Calculated properties

| crystal | space group | system | method | remark | result |
|---|---|---|---|---|---|
| Heusler SnCo2Ti (110) | No. 225 | t_film = 4.2 Å | r²SCAN | doubtful | E_vac − EF 4.28 eV |
| MoWSi4 | No. 65 | - | r²SCAN | - | V/N 13.4 Å³ per atom |
| SnTiO4 (100) | No. 31 | t_film = 9.2 Å | PBEsol+U | - | ionization potential (IP) 6.19 eV |
| Nb5Te4 (001) | No. 87 | t_film = 7.3 Å | PBEsol | - | N(E) within ~0.2 eV of EF 0.619 states/eV per atom |
| CdMgMo2O8 | P2 | - | PBE | - | Mo–neighbour distance averaged over the 4 closest atoms 1.837 angstrom |
| Si2CGe (11-20) | No. 156 | t_film = 6.8 Å | PBEsol | - | surface energy 0.46 J/m2 |
| naquite (FeSi) | - | (001) slab, t_film = 6.6 Å | PBE | doubtful: it includes the strain energy of another functional's geometry | surface energy 2.41 J/m2 |
| AgSc | - | (110) film, ~7 Å thick, outermost Sc replaced by Zn | PBE | - | E_vac − EF 4.14 eV |
| Ga6AlScO12 | No. 1 | - | SevenNet-0 (machine-learned potential) | - | E_form -2.20 eV atom⁻¹ |
| SnMg2SiN4 | No. 82 | - | PBEsol | - | lattice parameter a 4.711 angstrom; c 8.796 angstrom |
| AuKF4 | No. 140 | neutral missing potassium atom (v_{K}), 24-atom host supercell | PBE | - | cell spin magnetic moment 1 μB; maximum local spin moment 0.086 μB |
| ZrCl4 | No. 2 | - | LDA | - | calculated widest DOS gap near the Fermi level EF 3.319 eV; calculated electronic gap between occupied and empty levels 3.319 eV |